Computed values

* Ti₃VRu₂Si₄ in Amm2, no. 38, uniaxial strain ε = +1.5% along [010]: r²SCAN magnetic moment per atom 0.12 μB per atom
* Pb₃HgS₂Se₂ in R3m, no. 160: PET-MAD-S 1.6 (machine-learned potential) formation energy per atom -0.54 eV atom⁻¹
* Au₄CuBi₄ in I4̄2m, no. 121: HSEsol theoretical electronic band gap 0.00 eV
* Pb3Be3S2Se4 in Cm: LDA (VWN) theoretical minimum direct energy gap 1.364 eV